| crystal | case | theory | remark | initial-state O 1s binding energy relative to the average for oxygen in the defect-free film [eV] | O 1s binding energy shift without final-state effects, relative to the same atom in the absence of the defect [eV] |
|---|---|---|---|---|---|
| a-In-Zn-O (cation ratio In:Zn = 1:5) | O atom (bonded to 1 In and 3 Zn; 3.50 Å from the defect) at interstitial H (charge +1; as a hydroxyl; nearest metals Zn at 2.2 Å, Zn at 2.4 Å, Zn at 2.6 Å, Zn at 2.7 Å and In at 2.8 Å) | r²SCAN | not checked against measurements; a learned potential made the glass; without the cell's charged background, about 0.2 eV higher per unit of positive charge; with the core hole its sign may differ | 0.02 | 0.18 |
| a-In-Ga-O (cation ratio In:Ga = 1:5) | O atom (bonded to 1 In and 2 Ga; 3.31 Å from the defect) at interstitial H (charge +1; as a hydroxyl; nearest metals Ga at 2.5 Å, Ga at 2.6 Å, In at 2.8 Å, Ga at 2.8 Å and Ga at 2.8 Å) | r²SCAN | not checked against measurements; a learned potential made the glass; includes a lasting rearrangement of the glass; without the cell's charged background, about 0.2 eV higher per unit of positive charge; with the core hole its sign may differ | 0.17 | -0.14 |
| a-Ga-Zn-O (cation ratio Ga:Zn = 2:1) | O atom (bonded to 1 Ga and 2 Zn; 2.97 Å from the defect) at interstitial H (charge +1; as a hydroxyl; nearest metals Ga at 2.4 Å, Zn at 2.5 Å, Zn at 2.6 Å, Ga at 2.8 Å and Ga at 3.1 Å) | r²SCAN | not checked against measurements; a learned potential made the glass; without the cell's charged background, about 0.2 eV higher per unit of positive charge; with the core hole its sign may differ | -0.13 | 0.29 |
| a-In-Ga-O (cation ratio In:Ga = 3:1) | O atom (bonded to 3 In and 1 Ga; 3.01 Å from the defect) at an O vacancy holding one H (charge +1; as H on metal; the missing O was bonded to 4 In; nearest metals In at 2.2 Å, In at 2.3 Å, In at 2.3 Å, In at 2.4 Å and In at 3.6 Å) | r²SCAN | not checked against measurements; a learned potential made the glass; without the cell's charged background, about 0.2 eV higher per unit of positive charge; with the core hole its sign may differ | -0.03 | -0.47 |
| amorphous In2O3 | O atom (bonded to 3 In; 2.91 Å from the defect) at interstitial H (charge -1; as H on metal; nearest metals In at 1.9 Å, In at 2.7 Å, In at 2.9 Å, In at 3.1 Å and In at 3.2 Å) | r²SCAN | not checked against measurements; a learned potential made the glass; usually not the lowest form at this charge; without the cell's charged background, about 0.2 eV higher per unit of positive charge; with the core hole its sign may differ | -0.23 | 0.00 |
| amorphous In-Zn oxide (In:Zn = 1:2) | O atom (bonded to 2 In and 2 Zn; 3.29 Å from the defect) at an O vacancy with one H 2.6 Å away (charge -1; as H on metal; the missing O was bonded to 2 In and 1 Zn; the metals nearest to the vacant site are Zn at 1.7 Å, In at 1.7 Å, In at 1.9 Å, In at 3.2 Å and Zn at 3.7 Å) | r²SCAN | not checked against measurements; a learned potential made the glass; metals trap two of the electrons, and in HSE06 such forms are almost never as stable as charge +1; without the cell's charged background, about 0.2 eV higher per unit of positive charge; with the core hole its sign may differ | 0.06 | -0.31 |
| a-Ga-Zn-O (cation ratio Ga:Zn = 1:1) | O atom (bonded to 2 Ga and 1 Zn; 2.36 Å from the defect) at an O vacancy holding two H (charge +2; as one H on metal and a hydroxyl; the missing O was bonded to 2 Ga and 1 Zn; nearest metals Ga at 1.7 Å, Ga at 1.9 Å, Zn at 2.3 Å, Zn at 2.7 Å and Ga at 3.4 Å) | r²SCAN | not checked against measurements; a learned potential made the glass; without the cell's charged background, about 0.2 eV higher per unit of positive charge; with the core hole its sign may differ | 0.40 | 0.23 |
| a-In-Zn-O (cation ratio In:Zn = 2:1) | O atom (bonded to 3 In; 2.82 Å from the defect) at two interstitial H from a split H2 (charge 0; as one H on metal and a hydroxyl; the metals nearest to either H are Zn at 1.7 Å, In at 2.1 Å, In at 2.6 Å, In at 2.8 Å and In at 2.9 Å) | r²SCAN | not checked against measurements; a learned potential made the glass; with the core hole its sign may differ | -0.33 | -0.14 |